With r²SCAN+rVV10+SOC, we obtain for TiMo2 (P-3m1) (remark: doubtful: it includes the strain energy of another functional's geometry) a heat of formation of -0.12 eV per atom.
Calculations on Ga7P2As3Sb2 (R3m) with r2SCAN yield a heat of formation of -0.36 eV per atom.
Calculations on Zn2CdMgSe2S2 (Cm) with LDA (remark: doubtful: it includes the strain energy of another functional's geometry) yield a heat of formation of -0.84 eV per atom.
Calculations on PdPt2La3Mg3 (P-62m) with r2SCAN yield a heat of formation of -0.87 eV per atom.